Compound  System  Theory  Remark  Result
SiO2 on the polar faces of GaN  O atom (bonded to 2 Si at 1.62 to 1.64 Å with an angle of 128°; 4.0 Å from the defect's centre; 1.4 Å into the amorphous SiO2 from the interface at the N face (000-1) of GaN) at an O vacancy (charge +2; 1.3 Å into the amorphous SiO2 from the interface at the N face (000-1) of GaN) in a stack  HSE06 ΔSCF  atoms' shifts narrowly missed their lab check; one small model of the interface; includes a wider rearrangement of the stack  oxygen 1s binding energy minus its average over the interior of the amorphous SiO2 lacking the defect 0.84 eV
clean Ir(111)  Al atom (in C4H10AlO; bonded to O and C, and to 2 Ir of the surface) of the adsorbed product of the step AlMe2(OiPr) → AlMe(OiPr)* + Me*, adsorption density 0.98 nm⁻²  r²SCAN ΔSCF on r²SCAN+rVV10 geometries  its lab check passed, but had no case like this; its calibration, in a metal, may not carry over; the product may have lower forms  Al 2p3/2 BE (vs. EF, one-point calibration to experiment) 72.44 eV